Calculated properties

Task: estimate the scalar-relativistic MP2 result for the isolated neutral H–Te diatomic system (lowest electronic state found, relative to the separated-atom limit) (remark: not checked against measurements).
Answer: energy relative to the separated atoms at R = 0.6 Å 72.97 eV, energy relative to the separated atoms at R = 0.7 Å 44.59 eV, energy relative to the separated atoms at R = 0.8 Å 27.06 eV, energy relative to the separated atoms at R = 0.9 Å 15.77 eV, energy relative to the separated atoms at R = 1 Å 8.459 eV and energy relative to the separated atoms at R = 1.1 Å 3.761 eV